First-principles data

PBEsol + Landauer transport predicts that B at the Σ3 (111)[1-10] symmetric tilt grain boundary (coherent twin) in fcc Cu (interstitial, 3.01 solute atoms per nm²) (remark: the same calculation in r2SCAN missed its lab check on pure metals' clean boundaries; the solute hardly binds there; the solute's site lies off the boundary plane; may not be converged) has a change in specific resistance relative to the clean grain boundary of 0.182 fΩ m², a specific resistance of 0.209 fΩ m², a mean electron reflection probability of 18.9 % and a specific Landauer conductance (per unit area) of 0.9034 ×10¹⁵ S/m².

r2SCAN gives Be on Mo's site at the coherent twin boundary on (112) in Mo (space group Im-3m) a net atomic charge of Be from Bader analysis, site nearest the fault plane of 0.70 e, a nearest-neighbor distance of Be on the site nearest the fault plane of 2.717 angstrom, a net atomic charge of Be from Bader analysis, far from the fault of 0.71 e, a d$_{NN}$(Be) far from the fault of 2.718 angstrom and a ΔV$_{rel}$ at a site remote from the fault plane of -4.8 Å3.

r²SCAN-D4//ωB97X-D3(BJ) gives the gas-phase ion-pair formation e⁻ + Rh(Me-amd)2 → Rh(Me-amd)⁺ + Me-amd⁻ + e⁻ (Me-amd: N,N'-dimethylacetamidinato) (remark: not checked against measurements) a thermochemical threshold at 0 K of 8.59 eV.

r²SCAN + harmonic transition-state theory gives a regular O atom near the interface of amorphous HfO2 on amorphous InGaZn4O7 (4.0 Å into the amorphous InGaZn4O7 from interface 1, total charge +1, reaction: O-H → H on another O, sought towards the channel's middle) (remark: one path at one site in one model; only H's modes are counted; no tunnelling; not checked against measurements) a H/D KIE for the forward step at 125 °C of 3.3, a H/D KIE for the forward step at 400 °C of 2.2, a reverse H/D kinetic isotope effect at 125 °C of 3.5 and a reverse H/D kinetic isotope effect at 400 °C of 2.3.